Task: estimate the r2SCAN result for Y2Pt7Ga12 [P-6].
Answer: density 11.14 g/cm³, energy above competing phases 33 meV/atom, cohesive energy 4.69 eV/atom and states at Fermi level 0.20 per eV per atom

Task: estimate the r2SCAN+rVV10 result for InScSe3 [No. 36].
Answer: density 4.96 g/cm³, energy above competing phases 29 meV/atom and cohesive energy 4.29 eV/atom

Task: estimate the r2SCAN result for Zn5Ir6Si [No. 71].
Answer: density 15.59 g/cm³, energy above competing phases 4 meV/atom, cohesive energy 4.89 eV/atom and states at Fermi level 0.32 per eV per atom

Task: estimate the r2SCAN result for Ca4Cu3Si [Pmm2].
Answer: density 3.28 g/cm³, energy above competing phases 46 meV/atom, cohesive energy 3.31 eV/atom and states at Fermi level 0.50 per eV per atom

Q: What does r2SCAN give for TiGa [Pnma]?
A: The density is 5.99 g/cm³, the cohesive energy is 4.24 eV/atom and the states at Fermi level is 0.67 per eV per atom.

Task: estimate the r2SCAN result for Al3PtTh [No. 107].
Answer: density 8.57 g/cm³, energy above competing phases -53 meV/atom, cohesive energy 5.40 eV/atom and states at Fermi level 0.23 per eV per atom

Task: estimate the r2SCAN result for ZnPdSr [No. 62].
Answer: density 6.46 g/cm³, energy above competing phases -11 meV/atom, cohesive energy 3.02 eV/atom and states at Fermi level 0.37 per eV per atom

Q: What does r2SCAN give for Cu3Pd2Sr3 [No. 63]?
A: The density is 5.76 g/cm³, the energy above competing phases is 44 meV/atom, the cohesive energy is 3.46 eV/atom and the states at Fermi level is 0.35 per eV per atom.

Task: estimate the r2SCAN result for Al9Fe2Ba [No. 191].
Answer: density 3.77 g/cm³, energy above competing phases -10 meV/atom, cohesive energy 3.91 eV/atom and states at Fermi level 0.46 per eV per atom
In experiments on Al9Fe2Ba (P6/mmm), the density is 3.64 g/cm³ (single crystal, measured density).

Q: What does r2SCAN give for NbSi [No. 62]?
A: The density is 6.54 g/cm³, the cohesive energy is 6.14 eV/atom and the states at Fermi level is 0.538 per eV per atom.

Q: What does r2SCAN give for RhPd23Sb12Te12 [R3]?
A: The density is 9.05 g/cm³, the energy above competing phases is 17 meV/atom, the cohesive energy is 3.68 eV/atom and the states at Fermi level is 0.49 per eV per atom.

Q: What does r2SCAN give for Sr3Sb2O8 [No. 166]?
A: The density is 5.14 g/cm³, the energy above competing phases is 139 meV/atom and the cohesive energy is 4.87 eV/atom.

Q: What does r2SCAN give for Ru8CrAl7O32 [No. 2]?
A: The density is 5.50 g/cm³, the energy above competing phases is 11 meV/atom and the cohesive energy is 5.48 eV/atom.

Q: What does r2SCAN+rVV10 give for Ho3GeSe2 [No. 71] (no spin)?
A: The density is 8.50 g/cm³ and the states at Fermi level is 0.255 per eV per atom.

Q: What does r2SCANh give for In8NiAs7S32 [No. 5]?
A: The density is 3.36 g/cm³ and the energy above competing phases is 141 meV/atom.

Task: estimate the r2SCAN result for BaPd2S4 [P21/m].
Answer: density 5.05 g/cm³, energy above competing phases -24 meV/atom and cohesive energy 4.15 eV/atom

Task: estimate the r2SCAN result for InSiO3 [No. 162].
Answer: density 4.75 g/cm³, energy above competing phases 74 meV/atom and cohesive energy 5.49 eV/atom

Q: What does HSEsol give for Ta12PdBi3O36 [No. 1]?
A: The density is 8.84 g/cm³ and the energy above competing phases is 58 meV/atom.

Task: estimate the PBE0 result for Zr8SbSi7O32 [No. 82].
Answer: density 5.37 g/cm³ and energy above competing phases 127 meV/atom

Task: estimate the r2SCAN result for Ba4O5H2 [No. 164].
Answer: density 5.17 g/cm³, energy above competing phases 34 meV/atom and cohesive energy 4.81 eV/atom

Task: estimate the r2SCAN result for Ti6C3N2H [No. 12].
Answer: density 4.94 g/cm³, energy above competing phases -10 meV/atom, cohesive energy 6.55 eV/atom and states at Fermi level 0.33 per eV per atom

Task: estimate the r2SCAN result for HgDy4 [No. 139].
Answer: density 9.73 g/cm³ and states at Fermi level 0.74 per eV per atom

Task: estimate the r2SCAN+rVV10 result for CaAl4 [I4/mmm].
Answer: density 2.35 g/cm³, energy above competing phases 8 meV/atom, cohesive energy 3.65 eV/atom and states at Fermi level 0.29 per eV per atom
In the lab, CaAl4 (phase not stated) shows a density of 2.33 g/cm³ (X-ray density).

Task: estimate the r2SCAN+rVV10 result for GeBrF [No. 62].
Answer: density 4.22 g/cm³, energy above competing phases 36 meV/atom and cohesive energy 3.50 eV/atom